Computed values

CaLaAuSi3 in Amm2, biaxial ε_∥ = -1.5%, (001) plane by CHGNet 0.3.0 (machine-learned potential) => strain energy per atom 1.386 meV atom⁻¹, mean biaxial stress (tension positive) -0.690 GPa
TaZr2NbSi4 in Pmmm by DFT (PBE) => enthalpy of formation -0.40 eV/atom